Calculated properties

cyclo[C(CH<sub>2</sub>CH<sub>3</sub>)CHCH(O)CHCH]_ads → cyclo[C(CHCH<sub>3</sub>)CHCH(O)CHCH]_ads + H_ads at the ruthenium (10-11) surface by rev-vdW-DF2 (remark: not checked against measurements) => ΔE<sub>r</sub> (each adsorbed species calculated separately) -0.60 eV